[r2SCAN+rVV10] α-phase In₂Se₃ monolayer, at -2% biaxial strain, uniform polarization reversal at fixed lattice, starting with the fourfold metal below and sixfold above, s is the path length over all atoms (remark: not checked against measurements): energy relative to the start at s = 0.4 Å = 5.9 meV per 5-atom cell, energy relative to the start at s = 0.76 Å = 15.9 meV per 5-atom cell, energy relative to the start at s = 1.15 Å = 21.2 meV per 5-atom cell, energy relative to the start at s = 1.59 Å = 10.2 meV per 5-atom cell, energy relative to the start at s = 1.98 Å = -16.7 meV per 5-atom cell, energy relative to the start at s = 2.5 Å = -39.3 meV per 5-atom cell